Within r2SCAN+rVV10, the (3 2 1) surface of A15 Mo₃Pt [Pm-3n] is found to have a specific surface energy of 3.27 J m⁻².